Simulation summary

Crystal; Case; Functional; Remark; E_seg vs. substitutional solute in bulk Ru (E_seg < 0: segregation favored) [eV]
hcp-Ru STGB (11-24)[1-100] with Zn solute; substituted for Ru where the boundary is most open, one solute atom per 0.65 nm² of grain boundary; r²SCAN; this method missed its lab check; -0.74